Computed values

- intermetallic FeGa₂Al [No. 14]: r2SCAN meta-GGA atomic volume 15.4 Å³/atom